When Zn₂SnSiN₄ (space group No. 82) is calculated with DFT-r2SCAN, the mean Bader charge (Zn) is 1.11 e, the mean Bader charge (Sn) is 2.04 e, the mean Bader charge (Si) is 3.15 e and the mean Bader charge (N) is -1.85 e.

When FeSc(AsO₄)₂ (space group No. 119) is calculated with r2SCAN+U, the mean Bader charge (Fe) is 2.05 e, the mean Bader charge (Sc) is 2.19 e, the mean Bader charge (As) is 2.83 e and the mean Bader charge (O) is -1.24 e.

We ran r2SCAN+U on ZnCoTe₃O₈ (space group No. 5) and found that its mean Bader charge (Zn) is 1.41 e, its mean Bader charge (Co) is 1.45 e, its mean Bader charge (Te) is 2.37 e and its mean Bader charge (O) is -1.24 e.

We ran DFT-r2SCAN on La₄Rh₃ (space group No. 220) and found that its mean Bader charge (La) is 1.24 e and its mean Bader charge (Rh) is -1.65 e.

We ran DFT-r2SCAN on Ba₂SrAg (space group No. 99) and found that its mean Bader charge (Ba) is 0.44 e, its mean Bader charge (Sr) is 0.72 e and its mean Bader charge (Ag) is -1.60 e.

We ran DFT-r2SCAN on RbNa₂AsO₄ (space group No. 121) and found that its mean Bader charge (Rb) is 0.85 e, its mean Bader charge (Na) is 0.88 e, its mean Bader charge (As) is 2.76 e and its mean Bader charge (O) is -1.34 e.

When Pt(SeO3)2 (space group Pa-3) is calculated with DFT-r2SCAN, the mean Bader charge (Pt) is 1.74 e, the mean Bader charge (Se) is 2.07 e and the mean Bader charge (O) is -0.98 e.

When Mn2V3O8 (space group C2/m) is calculated with r2SCAN+U, the mean Bader charge (Mn) is 1.60 e, the mean Bader charge (V) is 2.18 e and the mean Bader charge (O) is -1.22 e.

When Ca2RhBi2 (space group C2/m) is calculated with r2SCAN+rVV10, the mean Bader charge (Ca) is 1.37 e, the mean Bader charge (Rh) is -1.10 e and the mean Bader charge (Bi) is -0.82 e.

We ran r2SCAN+rVV10 on CaAuBi (space group No. 186) and found that its mean Bader charge (Ca) is 1.41 e, its mean Bader charge (Au) is -0.98 e and its mean Bader charge (Bi) is -0.43 e.

When BaRh₄O₈ (space group No. 166) is calculated with DFT-r2SCAN, the mean Bader charge (Ba) is 1.69 e, the mean Bader charge (Rh) is 1.47 e and the mean Bader charge (O) is -0.95 e.

When MgBi₂ (space group No. 12) is calculated with r2SCAN+rVV10, the mean Bader charge (Mg) is 1.46 e and the mean Bader charge (Bi) is -0.73 e.